Within RPBE//r²SCAN+rVV10, a neutral Al atom on Ge's site in Cl-covered Ge(001)-2×1 (1.28 nm² cell) (remark: r2SCAN+rVV10 missed its lab check) is found to have a sixth-layer segregation energy, referenced to the ninth layer, negative if favourable of -0.01 eV and an energy of segregation from the ninth to the first atomic layer, with the Cl of that site evolved as ½ Cl₂ gas, negative when favourable of 1.69 eV.